DFT results

- cubic ScZrRuIr (No. 216): optB88-vdW Poisson's ratio (Hill average) 0.312, longitudinal speed of sound in a polycrystal 5.212 km/s, transverse speed of sound in a polycrystal 2.723 km/s, elastic Debye temperature 352.1 K
- tetragonal RuRh2NiAl4(110) surface (No. 99), slab thickness = 8.4 Å: HSE06 density of states within about 0.2 eV of the Fermi level 0.271 states/eV per atom